According to PET-OMat-S (machine-learned potential), Fe4Ni in I4/mmm has a bulk modulus of 143 GPa. Measurements on Fe0.8Ni0.2 (alloy, ε (hcp), P63/mmc) find a bulk modulus of 171.8 GPa (high-pressure phase, extrapolated to zero pressure, diamond-anvil XRD).

According to SevenNet-0 (machine-learned potential), trigonal TaMoN$_{2}$ in P$\bar{3}$m1 has a bulk modulus of 365 GPa.